Simulation summary

Hg4Mg2SeS5 (No. 1)
functional: optB88-vdW
remark: doubtful: it includes the strain energy of another functional's geometry
enthalpy of mixing ΔH_mix from the Cm end members MgHg2S3 and MgHg2Se3: 5.644 meV atom⁻¹